Calculated properties

Within DFT (PBEsol), Fe3Co4PtPd4 (Pmm2) ((010)-plane biaxial strain: -1.5%) is found to have a magnetization M of 1.4 μ_B/atom.